dissociation of adsorbed CH$_3$O into adsorbed HCHO and H on the Co/Si-terminated CoSi$_2$(110) surface
functional: rev-vdW-DF2
remark: this method missed its lab check; the barrier may be too low, as DFT didn't follow the whole path
activation energy from the adsorbed reactant: 1.30 eV

rearrangement of adsorbed Ta(NH$_2$)I$_4$ to adsorbed Ta(HI)(NH)I$_3$ on the N-terminated (10$\bar{1}$1) surface of ε-TaN
functional: rev-vdW-DF2
remark: this method missed its lab check; the barrier may be far too high, as the path may not begin at the reactant's lowest pose; only an estimate, as no saddle converged; a reactant or product has no intact minimum
activation energy from the adsorbed reactant: 3.15 eV

the reaction Al(CH3CH(CH2)CH3)Cl2* → AlCl2* + CH3CH(CH2)CH3* on Al-terminated Al3Ti(110)
functional: r²SCAN+rVV10//rev-vdW-DF2
remark: the same calculation in rev-vdW-DF2 missed its lab check; the saddle has no imaginary mode on a rigid slab
activation energy from the adsorbed reactant: 0.44 eV
transition-state level on the energy profile, with the gas-phase reactant as zero: -1.55 eV

dissociation of adsorbed HCOO into adsorbed CO$_2$ and H on Ir(211)
functional: RPBE//rev-vdW-DF2
remark: a much lower path may exist
activation energy from the adsorbed reactant: 1.01 eV

SiClI$_2$(ads) → SiI$_2$(ads) + Cl(ads) on Si-terminated C54-phase TiSi$_2$(111)
functional: r²SCAN+rVV10//rev-vdW-DF2
remark: the same calculation in rev-vdW-DF2 missed its lab check
activation energy from the adsorbed reactant: 0.27 eV

dissociation of adsorbed SiH$_2$ into adsorbed SiH and H on Mo(321)
functional: RPBE//rev-vdW-DF2
remark: the saddle is mainly another motion than the bond's breaking
activation energy from the adsorbed reactant: 0.23 eV

elementary step Ru(cyclo[CH$_2$CHCHCHCHCH])* → Ru* + cyclo[CH$_2$CHCHCHCHCH]* over RuAl(100) with Al termination
functional: RPBE//rev-vdW-DF2
remark: DFT didn't follow the whole path
activation energy from the adsorbed reactant: 2.39 eV

loss of one H atom from adsorbed CH$_3$CCH to the surface, forming CH$_3$CC* and H*, on Si-terminated Mo$_3$Si(110)
functional: optB88-vdW//rev-vdW-DF2
remark: the same calculation in rev-vdW-DF2 missed its lab check
activation energy from the adsorbed reactant: 1.07 eV
transition-state level on the energy profile, with the gas-phase reactant as zero: -1.06 eV

dissociation step *Co(CH$_2$CHCH$_2$)(CO)$_3$ → *Co(CH$_2$CHCH$_2$)(CO)$_2$ + *CO on the (100) facet of CoSi terminated by both Co and Si
functional: RPBE//rev-vdW-DF2
activation energy from the adsorbed reactant: 0.05 eV
transition-state level on the energy profile, with the gas-phase reactant as zero: -0.12 eV

reaction Ru(cyclo[CCHCHCHCHCH])(chd)* → Ru(chd)* + cyclo[CCHCHCHCHCH]* on Ru(0001) precovered with 7.5 CO per nm², 1.59 nm² cell, chd: 1,3-cyclohexadiene
functional: r²SCAN+rVV10//rev-vdW-DF2
remark: the same calculation in rev-vdW-DF2 missed its lab check on clean surfaces' barriers
activation energy from the adsorbed reactant: 0.55 eV
E$_a$ of the reverse step, with the products adsorbed apart as the reference: 0.39 eV

the reaction CCC* → C2* + C* on Al/Co-terminated CoAl(110)
functional: r²SCAN+rVV10//rev-vdW-DF2
remark: the same calculation in rev-vdW-DF2 missed its lab check; the energy of spin polarization is rev-vdW-DF2's; the program warned about an electronic state; the slab's lower magnetic state isn't used
activation energy from the adsorbed reactant: 1.14 eV

the reaction SiHI3* → SiHI2* + I* on Si-terminated NiSi2(111)
functional: rev-vdW-DF2
remark: this method missed its lab check; the saddle is mainly another motion than the bond's breaking
activation energy from the adsorbed reactant: 0.27 eV
transition-state level on the energy profile, with the gas-phase reactant as zero: -0.42 eV

the reaction CH3C(C)CH2* → CH2CC* + CH3* on Mo/N-terminated β-Mo2N(001)
functional: optB88-vdW//rev-vdW-DF2
remark: the same calculation in rev-vdW-DF2 missed its lab check
activation energy from the adsorbed reactant: 0.99 eV

the reaction CH3N(CH2)CH3* → CH3N(CH)CH3* + H* on W(110)
functional: rev-vdW-DF2
remark: this method missed its lab check
activation energy from the adsorbed reactant: 0.51 eV

loss of one O atom from adsorbed HCHO to the surface, forming CH$_2$* and O*, on Si-terminated TaSi$_2$(10$\bar{1}$2)
functional: rev-vdW-DF2
remark: this method missed its lab check; the surface itself rearranges
activation energy from the adsorbed reactant: 0.78 eV
transition-state level on the energy profile, with the gas-phase reactant as zero: -1.19 eV

dissociation of adsorbed CF$_2$O into adsorbed CF$_2$ and O on Cu(111)
functional: rev-vdW-DF2
remark: this method missed its lab check
activation energy from the adsorbed reactant: 1.52 eV
transition-state level on the energy profile, with the gas-phase reactant as zero: 1.35 eV

the reaction CH3CHNCH3* → CH3CNCH3* + H* on Al/Ni-terminated NiAl(110)
functional: r²SCAN+rVV10//rev-vdW-DF2
remark: the same calculation in rev-vdW-DF2 missed its lab check
activation energy from the adsorbed reactant: 0.28 eV
transition-state level on the energy profile, with the gas-phase reactant as zero: -0.81 eV

the reaction MoOI4* → MoI4* + O* on Si-terminated tetragonal MoSi2(112)
functional: rev-vdW-DF2
remark: this method missed its lab check; the surface itself rearranges; an earlier saddle may be higher
activation energy from the adsorbed reactant: 0.27 eV

SiCl$_2$CH$_3$* → CH$_3$* + SiCl$_2$* on Ni-terminated δ-Ni$_2$Si(100) (b < a < c)
functional: r²SCAN+rVV10//rev-vdW-DF2
remark: the same calculation in rev-vdW-DF2 missed its lab check
activation energy from the adsorbed reactant: 0.88 eV

dissociation step *Ti(NH)F → *TiF + *NH on the (100) facet of TiN terminated by both N and Ti
functional: r²SCAN+rVV10//rev-vdW-DF2
remark: the same calculation in rev-vdW-DF2 missed its lab check
activation energy from the adsorbed reactant: 2.92 eV

surface reaction CNH_ads → NH_ads + C$_{ads}$ at the Si-terminated (10$\bar{1}$2) surface of NbSi$_2$
functional: rev-vdW-DF2
remark: this method missed its lab check
activation energy from the adsorbed reactant: 1.31 eV

the reaction Ni(EtCp)* → Ni* + (EtCp)* on Ni(111)
functional: r²SCAN+rVV10//rev-vdW-DF2
remark: the same calculation in rev-vdW-DF2 missed its lab check; the saddle has no imaginary mode on a rigid slab; DFT didn't follow the whole path
activation energy from the adsorbed reactant: 0.67 eV

reaction Ru(cyclo[C(CHCH3)CHCHCHCH])* → Ru* + cyclo[C(CHCH3)CHCHCHCH]* on Ru/Si-terminated CsCl-type RuSi(110)
functional: RPBE//rev-vdW-DF2
activation energy from the adsorbed reactant: 2.21 eV

loss of one H atom from adsorbed COOH to the surface, forming CO$_2$* and H*, on Al-terminated Al$_3$Ta(110)
functional: rev-vdW-DF2
remark: this method missed its lab check; further bonds break past the saddle
activation energy from the adsorbed reactant: 0.88 eV